Calculated properties

Formula & Symmetry & System & Method & Remark & Result \\
\hline
Cu$_3$Be$_2$B$_3$Te$_8$ & #81 & point defect $\mathrm{H_{i}}$ & a hydrogen-like model (on r2SCAN+rVV10's band mass) & a hydrogen-like estimate & acceptor transition level of the defect above the valence band maximum (HSE06) 0.05 eV; HSE06 ionization energy of the deepest defect level, measured from the nearer band edge 0.05 eV \\
Y$_2$Te$_5$O$_{13}$ & #2 & point defect $\mathrm{H_{i}}$ & the study of a defect in HSE06 (with r2SCAN+rVV10's lattice and size correction) & - & acceptor transition level of the defect above the valence band maximum (HSE06) 3.07 eV; HSE06 ionization energy of the deepest defect level, measured from the nearer band edge 1.21 eV; HSE06 donor ionisation energy of interstitial hydrogen (level below E$_C$) 1.21 eV; HSE06 formation energy of H_i⁺ at the VBM (H$_2$ gas reference) -1.88 eV \\
BiTeO4 & Cc & F on O's site & the study of a defect in HSE06 (with r2SCAN's lattice and size correction) & - & acceptor transition level of the defect above the valence band maximum (HSE06) 2.32 eV; HSE06 ionization energy of the deepest defect level, measured from the nearer band edge 1.56 eV; HSE06 donor transition level of the dopant below the conduction-band minimum 1.56 eV \\
SrHg$_4$TeS$_4$ & #5 & point defect $\mathrm{Vac_{S}}$ & the study of a defect in HSE06 (with r2SCAN+rVV10's lattice and size correction) & - & acceptor transition level of the defect above the valence band maximum (HSE06) 1.18 eV; HSE06 energy separation between the deepest anion vacancy level and the nearer band edge 0.29 eV \\
Cs$_2$AuF & #62 & point defect $\mathrm{H_{i}}$ & the study of a defect in HSE06 (on r2SCAN+rVV10's structures) & - & acceptor transition level of the defect above the valence band maximum (HSE06) 2.86 eV; HSE06 ionization energy of the deepest defect level, measured from the nearer band edge 1.02 eV; HSE06 donor ionisation energy of interstitial hydrogen (level below E$_C$) 1.02 eV \\
PdSeO$_3$ & #11 & point defect $\mathrm{H_{i}}$ & the study of a defect in HSE06 (with r2SCAN+rVV10's lattice and size correction) & - & acceptor transition level of the defect above the valence band maximum (HSE06) 2.63 eV; HSE06 ionization energy of the deepest defect level, measured from the nearer band edge 1.22 eV; HSE06 donor ionisation energy of interstitial hydrogen (level below E$_C$) 1.73 eV; HSE06 formation energy of H_i⁺ at the VBM (H$_2$ gas reference) -0.27 eV \\
MgAl2S4 & Pnma & Br on S's site & the study of a defect in HSE06 (with r2SCAN's lattice and size correction) & - & acceptor transition level of the defect above the valence band maximum (HSE06) 3.44 eV; HSE06 ionization energy of the deepest defect level, measured from the nearer band edge 0.64 eV; ionisation energy of the Br donor (E$_{CBM}$ − E$_D$) from HSE06 0.64 eV \\